{"compound": "a single Rh adatom on Rh(111) with Sb in a quarter of its top layer", "method": "RPBE", "remark": "not checked against measurements; the added element's arrangement is assumed", "minimum activation energy for surface diffusion by hopping [eV]": 0.135}
{"compound": "a single W adatom on Cu(111)", "method": "r²SCAN+rVV10", "remark": "this method missed its lab check on barriers", "minimum activation energy for surface diffusion by hopping [eV]": 0.017}
{"compound": "single Bi adatom on the Ag(111) surface", "method": "r²SCAN+rVV10", "remark": "this method missed its lab check on barriers", "minimum activation energy for surface diffusion by hopping [eV]": 0.056}
{"compound": "single O atom on pristine α-Al2O3(0001)", "method": "r²SCAN+rVV10", "remark": "this method missed its lab check on barriers", "minimum activation energy for surface diffusion by hopping [eV]": 1.459}